Calculated properties

[PBE] WO3 (Cmcm) (remark: doubtful): CBM effective mass = 0.29 mₑ; vs expt.: WO3 (P21/c): electron mass = 0.9 m_e (298 K, approximate value)
[PBE+D3(BJ)] Ga3InS4 (P3m1, trigonal): CBM effective mass = 0.18 mₑ
[LDA] S3Sb2, two-dimensional structure, lattice parameters set to Sb2Se3 values: CBM effective mass = 0.16 mₑ
[r2SCAN] BiGa2InO6 (R-3, rhombohedral), R-3-type order, 100% pairs of dissimilar atoms: CBM effective mass = 0.69 mₑ
[LDA] KBBF (BBe2F2KO3), -0.75% (0001) biaxial strain: CBM effective mass = 0.59 mₑ
[LDA] HfO2, two-dimensional structure: CBM effective mass = 1.47 mₑ
[PBE] B2NP (P3m1, trigonal): CBM effective mass = 0.43 mₑ
[PW91] GaInS6Sc2 (P-3m1, trigonal): CBM effective mass = 0.13 mₑ
[PBE] AlInN5Sc3 (R3m, rhombohedral), ε = +2% along [1-100], all other strain components zero (remark: doubtful): CBM effective mass = 0.48 mₑ
[TASK] ILuPTl (R3m, rhombohedral): CBM effective mass = 0.78 mₑ
[rev-vdW-DF2] Ge5SiN8 (Pm), +2% biaxial strain in the (100) plane: CBM effective mass = 0.28 mₑ
[PBEsol] In8SSe5Te2, two-dimensional structure, +3% in-plane uniaxial strain perpendicular to the shortest lattice vector, other dimensions fixed: CBM effective mass = 0.17 mₑ